Simulation summary

Formula	Symmetry	System	Theory	Result
Y12Ni6Tl	Im-3	(211) surface	DFT-r2SCAN	surface energy 1.20 J/m²
B₁₀Ba₄ClF₂NaO₁₈	P2₁/c, #14	-	DFT-r2SCAN	formation energy -2.92 eV per atom